DFT results

compound; space group; method; result
LiGeP; #156; rev-vdW-DF2; "density 3.22 g/cm3; decomposition energy (negative if stable) 58 meV/atom"
CsNaAu; #164; r2SCAN+rVV10; magnetization M 0.00 μ_B/atom
MgIn2Se4; #12; r2SCAN; "density 4.80 g/cm3; decomposition energy (negative if stable) -16 meV/atom; crystal binding energy relative to isolated atoms 3.31 eV/atom"
LiLa2OsO6; R-3; r2SCAN; V/N 12.2 Å3/atom